initially bare W(110), then modified (added Cl: 1.2 per nm²), recoil ejection of WCl from the surface, kick along the outward normal to the group WCl as a whole with ligands that it shared with its neighbours, which has 10 W-W and 2 Cl-W bonds to the surface and whose W lies 1.91 Å below the highest atom, 0.85 nm² cell at 0 K, one trajectory after a recoil of 11.95 eV; r2SCAN molecular dynamics; magnetization integrated over the atomic spheres of the WCl at 175.95 fs 3.57 μB; magnetization integrated over the atomic spheres of the WCl at 242.75 fs 3.88 μB; magnetization integrated over the atomic spheres of the WCl at 349.92 fs 3.91 μB
the gas-phase dissociation Ti(tBu)(OMe)3 → Ti(tBu)(OMe)2 + OCH3; ωB97M-V//ωB97X-D3(BJ) (remark: not checked against measurements); BDE(0 K) 4.34 eV
the reaction AlI3* → AlI2* + I* on Al/Sc-terminated Al3Sc(111) precovered with 16.4 Al per nm², 1.16 nm² cell; harmonic transition-state theory on RPBE//rev-vdW-DF2 (remark: the surface itself rearranges; the layer rearranges into a lower form than its reference; an adsorbed state may be short-lived; counts from the reactant's rearranged layer; may be too fast, as any rise to the separated fragments isn't counted); log10 of the forward rate constant in s⁻¹ at 200 °C 11.6; log10 of the forward rate constant in s⁻¹ at 300 °C 11.8; log10 of the forward rate constant in s⁻¹ at 400 °C 11.9
dissociation of adsorbed O2 into 2 O adatoms on Ir(111) with CO preadsorbed at 7.8 nm⁻², 1.03 nm² cell; r2SCAN+rVV10//rev-vdW-DF2 (remark: the same calculation in rev-vdW-DF2 missed its lab check on clean surfaces' barriers; any barrier to entering the layer is left out); transition-state level on the energy profile, with the gas-phase reactant as zero -1.06 eV
the reaction AlH3(N(CH3)3)* → AlH2(N(CH3)3)* + H* on Al-terminated Al3Ti(110) precovered with 7.1 CH3 per nm², 1.4 nm² cell; RPBE//rev-vdW-DF2 (remark: the layer has a lower arrangement that the search missed; the layer rearranges into a higher form than its reference, and a lower one may exist; the search may have missed a lower arrangement of the layer; the layer is metastable); transition-state level on the energy profile, with the gas-phase reactant as zero 1.17 eV; difference in gas-referenced transition-state energy between the covered and clean surfaces (covered − clean) 1.64 eV
β-Si3N4(0001) slab with 6.0 NH2 and 6.0 NH surface sites per nm², reaction N-Al(NH2)(OiPr)* + NH3 → N-Al(NH2)2* + iPrOH (co-reactant's ligand exchange; following N-H* + AlMe2(OiPr) → N-AlMe(OiPr)* + CH4 and then N-AlMe(OiPr)* + NH3 → N-Al(NH2)(OiPr)* + CH4; the grafted Al is bonded to one N and two NH2 of the surface), 1.50 nm² cell; HSE06-D3(BJ)//r2SCAN+rVV10 (remark: r2SCAN+rVV10 missed its lab check on barriers; other bonds change too); E_act (adsorbed reactants → TS) 1.55 eV
zinc blende Al0.67Sc0.33N co-doped with 2.08% Zn and 2.08% Hf on the cation sites, stress-free, one quasi-random Al30Sc16HfZnN48 cell; r2SCAN+rVV10; effective CN of Hf 4.0; mean bond distance of Hf to its bonded neighbours 2.039 Å; effective CN of N 3.8; mean bond distance of N to its bonded neighbours 1.955 Å
hydroxylated (101) face of α-cristobalite SiO2 with 4.9 OH nm⁻² present as single silanols, band of the C-H stretch of CH bonded to two C and Hf (8 modes per cell) at the reacting site after the step O-H* + Hf(MeCp)2Me(OMe) → O-Hf(MeCp)2Me* + MeOH, 1.6 nm² cell; rev-vdW-DF2 (remark: such values missed their lab check in r2SCAN+rVV10; the product may have lower forms); intensity-weighted harmonic frequency ΣI_iω_i/ΣI_i 3137 cm-1
AbC AcB-stacked antiparallel bilayer ZnI2 of CdI2 type, sites lettered from the bottom, anions in capitals; optB86b-vdW (remark: not checked against measurements); potential step (top vacuum minus bottom vacuum) 8.1 mV; interlayer shear mode frequency in the rigid-layer approximation 12.5 cm-1; rigid-layer LBM frequency 24.2 cm-1; average electrostatic potential at the top-layer atoms relative to the bottom-layer atoms 8.7 mV
gaseous Zn2(C9H18NO)2(Et)2 in the saturated vapor over solid Zn2(C9H18NO)2(Et)2 (C9H18NO has SMILES CC1(C)CCCC(C)(C)N1[O-]), molecular crystal, space group P-1, 1 formula unit per primitive cell, an ordered model of a disordered crystal; PBE0-D4//rev-vdW-DF2 (remark: the same calculation in rev-vdW-DF2 missed its lab check on differences between like compounds; melting and decomposition are ignored; this method overstates metal-organics' vapor pressures, on average over tenfold); y_i at T_sat(1 Torr) 1
monoclinic HfO2, silicon–vacancy defect pair (Si_Hf–V_O), on the O site with 3 Hf neighbours at a mean 2.08 Å, net spin 1 μB at charge +1 and 0 μB at charge 0, in a metastable form at charge +1; r2SCAN + one-dimensional multiphonon theory with HSE06 coupling (remark: one charge is never the lowest (negative U); the host also self-traps holes; depends on where the coupling is taken; such values missed their lab check badly, and real capture can be far faster); hole capture cross-section σ_p at 300 K via direct multiphonon emission, defect charge q = 0 before capture 1.6e-19 cm²
HfSiO4 (space group I41/amd), interstitial Pt; DD-RSH-CAM (remark: a lower state may be missing; this method missed its lab check on levels); emission bandwidth at 300 K for electron capture by a center of charge +1 0.85 eV
tetragonal AlGaSb2 (space group P-4m2), phosphorus interstitial defect, an ordered alloy; HSE06; nearest-neighbor P-Ga distance (charge state +1) 2.28 Å; nearest-neighbor P-Ga distance (charge state -1) 2.31 Å
tetragonal AlTiN2 (space group I4_1/amd), He_i migration, at the highest saddle for diffusion along [001], He next to 2 Al and 2 Ti and 3 N; r²SCAN; closest He-Al contact 1.70 Å; closest He-Ti contact 1.83 Å; closest He-N contact 1.83 Å; separation of the helium atom from the closest ideal He-neighboring aluminum lattice site 1.40 Å; He jump distance 1.23 Å
Sn on Zn's site with added H near the interface of amorphous Al2O3 on ZnO(11-20), 2.3 Å into the ZnO from interface 1; HSE06 (remark: one site in one model; this method missed its lab check); isotropic hyperfine coupling constant A_iso of the 119Sn nucleus with the most spin density, charge state +2 -14985.4 MHz
initially bare Ag(111), after adsorbing 20.8 F per nm², reaction F(g) → F(surface), 0.86 nm² cell; r2SCAN+rVV10 (remark: this method missed its lab check; a rebuilt layer, which a real surface needn't reach); coverage-averaged reaction energy, 0 → this coverage -3.47 eV
cubic BaF2 (space group Fm-3m), fluorite-type structure, in shear on (001) along [110], other stresses relaxed; RPBE (remark: past the first instability in r2SCAN); Cauchy shear stress at 24.5% shear strain 3.11 GPa; Cauchy shear stress at 26.2% shear strain 3.03 GPa; Cauchy shear stress at 28% shear strain 2.92 GPa
Pt(111) surface at 1/4 monolayer carbon coverage; r2SCAN+rVV10 (remark: the program warned about an electronic state; the added element's arrangement is assumed); d-band center position of Pt in the first atomic layer, with E_F as zero -2.78 eV
ZrHfO4 (space group Pc), aluminum–titanium defect pair (Al_Hf–Ti_Hf), polar orthorhombic phase, Hf and Zr in alternate (001) planes, charge 0, spin 1/2, about C1 symmetry; DD-PBE0 on HSE06 geometries (remark: a lower, rearranged state exists); total spin-up minus spin-down population of the Al atoms -0.01 electrons; total spin-up minus spin-down population of the Hf atoms 0.00 electrons; total spin-up minus spin-down population of the O atoms 1.03 electrons; total spin-up minus spin-down population of the Ti atoms -0.01 electrons; total spin-up minus spin-down population of the Zr atoms -0.01 electrons
intermediate of the gas-phase ligand exchange TaH3Cp2 + AlH3 → TaH4Cp + AlH2Cp, singlet, with both the old and the new bonds; PW6B95-D3(BJ)//ωB97X-D3(BJ) (remark: not checked against measurements); enthalpy change from the free reactants at 298 K -16.3 kJ mol⁻¹
an antiparallel bilayer of MgBr2 on ZrSe2 in AbC CbA stacking, sites lettered from the bottom, anions in capitals, strained to a common lattice; optB86b-vdW (remark: not checked against measurements); potential step (top vacuum minus bottom vacuum) 133.2 mV
antipolar o-Hf0.5Zr0.5O2 (Pbca) with 12.5% of cation sites occupied by La and 6.25% by Mo, stress-free, one quasi-random Hf13Zr13La4Mo2O64 cell; r2SCAN+rVV10 (remark: not checked against measurements); shortest pseudocubic lattice parameter 5.099 Å; second-longest pseudocubic lattice parameter 5.140 Å; maximum pseudocubic lattice parameter 5.301 Å
gaseous BCl2(O2CH), name: dichloro(formato)borane; binary-encounter-Bethe (BEB) theory on G0W0 levels//ωB97X-D3(BJ) (remark: not checked against measurements); k_iz (Maxwellian, T_e = 2 eV) 1.3e-16 m³/s; k_iz (Maxwellian, T_e = 3 eV) 1.5e-15 m³/s; k_iz (Maxwellian, T_e = 5 eV) 1.2e-14 m³/s; k_iz (Maxwellian, T_e = 10 eV) 7.6e-14 m³/s
non-crystalline InGaZnO4, In atom (bonded to 6 O; 3.53 Å from the defect) at an O vacancy with one H 3.5 Å away (charge -1; as H on metal; the missing O was bonded to 3 In and 1 Ga; the metals nearest to the vacant site are In at 1.6 Å, In at 1.8 Å, In at 2.2 Å, Zn at 3.5 Å and Ga at 3.6 Å); r²SCAN (remark: not checked against measurements; a learned potential made the glass; metals trap two of the electrons, and in HSE06 such forms are almost never as stable as charge +1; without the cell's charged background, about 0.2 eV higher per unit of positive charge; with the core hole its sign may differ); In 1s XPS binding energy shift (initial-state approximation) referenced to the mean of all In sites in the defect-free film -0.11 eV; defect-induced initial-state shift in the In 1s binding energy of the same atom 0.07 eV
SiHI2 adsorbed on Si-terminated tetragonal MoSi2(112) precovered with 6.5 Br per nm², 1.24 nm² cell; r2SCAN+rVV10//rev-vdW-DF2 (remark: the same calculation in rev-vdW-DF2 missed its lab check on clean surfaces; the surface itself rearranges; the layer rearranges into a higher form than its reference, and a lower one may exist; the layer has a lower arrangement that the search missed); formation energy referenced to gas-phase HI, SiH4 and H2 -1.64 eV
bare InP(110), reaction Mg(C5H5)2(g) → MgC5H5* + C5H5* (dissociative adsorption; MgC5H5 goes to the In atom and C5H5 to the P atom) at two top atoms that face each other across a trough (bare In and bare P), 1.47 nm² cell; r2SCAN+rVV10 (remark: not checked against measurements); precursor-state adsorption energy before reaction (negative = bound) -1.10 eV; reaction energy relative to the separated reactants 0.11 eV
4-atom Zn cluster on the bare TiN(100) surface, unreacted with the surface; GGA-PBEsol (remark: the same calculation in r2SCAN+rVV10 missed its lab check); heaped or upright form energy, taken relative to the flat-lying form 0.35 eV
amorphous In-Ga oxide (In:Ga = 2:1), O atom (bonded to 2 In and 1 Ga; to 3 In and 1 Ga without the defect; 2.19 Å from the defect) at interstitial H (charge -1; as a hydroxyl; nearest metals In at 2.6 Å, In at 2.6 Å, Ga at 2.8 Å, Ga at 2.9 Å and In at 2.9 Å); HSE06 on r2SCAN geometries (remark: such values missed their lab check; a learned potential made the glass; it may ionize in a larger cell; metals trap two of the electrons, and in HSE06 such forms are almost never as stable as charge +1; includes a lasting rearrangement of the glass); C_Q (e²qQ/h) of ¹⁷O 4.49 MHz
4H-SiC (space group P6_3mc), arsenic–fluorine defect pair (As_Si–F_C), 4H polytype, charge +2, on the C site with 4 Si at 1.89 Å and the Si site with 4 C at 1.89 to 1.90 Å, atom: C with 3 Si at 1.88 to 1.89 Å and 1 As at 1.98 Å, 2.0 Å from the defect; r2SCAN ΔSCF (remark: such values missed their lab check); C 1s core-level shift relative to the same site in the perfect crystal 1.00 eV; C 1s XPS chemical shift vs. the mean of all carbon sites in the defect-free crystal 0.98 eV; initial-state component of the carbon 1s XPS chemical shift, referenced to the same crystallographic site in the defect-free host 1.22 eV; final-state relaxation contribution to the C 1s BE shift from the perfect-lattice value at the same site -0.22 eV
cleavage of the Zr–O bond by H3PO4 in water for the Zr(OH)3-OZr(OH)3 cluster model of ZrO2, 1 further explicit water, etchant at 1 mol/L, a path on which the metal first binds the new group; ωB97M-V/C-PCM//B3LYP-D4 (remark: this method missed its lab check; the change with temperature is unreliable; the metal has fewer neighbors than in many solids, so may react far more easily than its film; the metal may hold too few waters; ωB97M-V's barriers on metals are below measured ones; forms with a further bridge, which can be much lower, were left out); log10(k_Eyring/s⁻¹) per bond at 80 °C with 1 mol/L etchant -1.1; log10(k_Eyring/s⁻¹) per bond at 160 °C with 1 mol/L etchant 1.1
V_O carrying 2 extra F atoms near the Si4O5N2/Si(001) heterointerface, 1.5 Å into the amorphous Si4O5N2 from interface 1; r²SCAN (remark: one site in one model; not checked against measurements); passivation reaction energy referenced to molecular F2 (E_F at Si mid-gap, negative = exothermic) -8.65 eV; passivation reaction energy (negative if exothermic) from 2 HF, releasing H2 (Fermi level at mid-gap of Si) -3.01 eV
beta-Ga2O3 (space group C2/m), S on O's site next to interstitial Li, charge +1, on the O site with 3 Ga at 1.84 to 1.94 Å, atom: Ga with 3 O at 1.82 to 1.85 Å and 1 S at 2.17 Å, 2.2 Å from the defect; HSE06 ΔSCF on r2SCAN geometries (remark: such values missed their lab check, which had only other elements); Ga 2p core-level shift relative to the same site in the perfect crystal 0.36 eV; Ga 2p XPS chemical shift vs. the mean of all gallium sites in the defect-free crystal 0.41 eV